formula	space group	theory	lattice constant a [Å]	b-axis length [Å]	c-axis lattice parameter [Å]
orthorhombic La3NiO6	Cmc2_1, #36	PBE+U	9.434	11.86	5.688